crystal, method, remark, energy barrier for migration along [001] of the pair formed by Co on a Cu site and a Cu vacancy [eV], energy barrier for migration along [1-40] of the pair formed by Co on a Cu site and a Cu vacancy [eV], activation energy for migration of the Co interstitial or interstitialcy along [001] [eV]
Co diffusion along the Σ17 (410)[001] symmetric tilt grain boundary in fcc Cu, RPBE, the same calculation in r2SCAN missed its lab check, 0.66, 0.75, 0.23